Computed values

With MACE-MPA-0 (machine-learned potential), we obtain for V2Ni2GeSi [P4mm, no. 99] a volume of 12.5 Å³/atom.
With optB86b-vdW, we obtain for Mg2YAg [F-43m, no. 216] a volume of 21.9 Å³/atom.
Calculations on YInF4 [C2/c] with PET-MAD-S 1.6 (machine-learned potential) yield a volume of 18.5 Å³/atom.
Calculations on Gd2BiO2 [I4/mmm] (-2% biaxial strain in the (001) plane) with r²SCAN yield a volume of 20.3 Å³/atom.
Calculations on Mg4PtCu [I422, no. 97] with BEEF-vdW yield a volume of 18.8 Å³/atom.
With PET-MAD-S 1.6 (machine-learned potential), we obtain for Fr2Na2TeSe [Imma, no. 74] a volume of 38.1 Å³/atom.
With BEEF-vdW, we obtain for Ti2GeSi3 [Pmm2] a volume of 14.6 Å³/atom.
Calculations on LaAlIn2O6 [R-3, no. 148] with GGA-PBEsol yield a volume of 13.8 Å³/atom.
Calculations on Nb11Cu [Immm, no. 71] with SevenNet-0 (machine-learned potential) yield a volume of 17.9 Å³/atom.
Calculations on WV2N [C2/m, no. 12] with r²SCAN yield a volume of 11.8 Å³/atom.
With MACE-MPA-0 (machine-learned potential), we obtain for LaCoNiAs2 [I-4m2, no. 119] (-1% uniaxial strain along [001]) a volume of 17.2 Å³/atom.
Calculations on NaAgZnS2 [P3m1] with GGA-PBEsol yield a volume of 19.6 Å³/atom.